Simulation summary

compound; space group; functional; average volume per atom [Å3/atom]
Sr2In3GaO8; R-3m; r2SCAN+D3(BJ)-ATM; 14
Ag2 Au1 Ba3 Mg6 Pt3; Fmm2; MACE-MPA-0 (machine-learned potential); 25
Au2 Nb2 V1; I4/mmm; mBEEF; 16
Co1 P1 S1; P2₁/c; DFT-LDA; 13
Ba2 Hf1 O4; I4/mmm; r2SCAN+D3(BJ); 17
As4 Ga2 Mg1 Sn1; I4̄2m; HSE06 hybrid DFT; 25
Pt1 S1 Sn1; Pca2₁; r2SCAN meta-GGA; 19
CsRbNa4As2; Pmm2; r2SCAN meta-GGA; 33